{"compound": "trigonal Se1 Te1 V1", "space_group": "P3m1, trigonal", "method": "SCAN", "net magnetic moment μ [μB/atom]": 0.33}
{"compound": "tetragonal Mo1 O6 Te1", "space_group": "P4/mbm, tetragonal", "method": "r²SCAN", "atomic volume [A^3/atom]": 12.8}
{"compound": "monoclinic Al6 Ni2 Ti3 V1", "space_group": "P2/m, monoclinic", "method": "PET-OMat-S (machine-learned potential)", "formation enthalpy [eV per atom]": -0.43}
{"compound": "orthorhombic Al1 In2 P2 Sb1", "space_group": "Imm2, orthorhombic", "method": "r²SCAN", "harmonic mean of the directional hole effective masses [m0]": 0.167}